When orthorhombic MgBeF₄ in Cmcm is calculated with r2SCAN+rVV10, the static dielectric constant κ is 5.